DFT results

Task: estimate the r²SCAN result for TlOsS2O8 in C2/m.
Answer: ΔE_f -1.2 eV/atom

Task: estimate the r²SCAN result for the Zr-Ir-Al compound Zr2IrAl8 in P4/mmm.
Answer: plasma energy 4.92 eV, Fermi velocity v_F (rms) 6.90 ×10⁵ m/s, interconnect figure of merit ρλ 15.2 ×10⁻¹⁶ Ω m², minimum plasma frequency 3.50 eV, ħω_p (max) 5.49 eV and ρ × λ (best axis) 12.4 ×10⁻¹⁶ Ω m²

Q: What does r2SCAN+rVV10 give for Sr5IrSnN2 (strontium iridium tin nitride) in P4/mmm?
A: The maximum sphere-projected spin moment is 0.66 μB.

Q: What does r2SCAN with spin–orbit coupling give for C11H15ClN2O3S in P-1?
A: The r2SCAN band gap with spin-orbit coupling is 3.68 eV.

Q: What does r²SCAN give for the Y-Sc-Rh compound Y2ScRh3 in Cmmm?
A: The g(E_F) is 0.38 per eV per atom.

Q: What does r²SCAN give for KScC2O6 in R-3?
A: The m* of holes parallel to the (001) plane is 7.7 m0 and the hole eff. mass (c direction) is 40 m0.

Q: What does HSE06 give for NaBaLaBr6 (sodium barium lanthanum bromide) in P-31c?
A: The calculated minimum direct band gap is 5.67 eV, the bandgap calculated with spin–orbit coupling (SOC) is 5.49 eV and the calculated spin-orbit-corrected direct band-gap energy is 5.60 eV.

Task: estimate the r²SCAN result for AuAg2PS4 in Fmm2.
Answer: m*_DOS (electrons) 0.30 m0, conduction band effective density of states N_c at 300 K 4.1e+18 cm^-3, energy separation to the next conduction band 1.24 eV, m_h* 1.0 m0, DOS effective mass m*_DOS (holes) 1.2 m0 and effective valence band density of states (300 K) 3.3e+19 cm^-3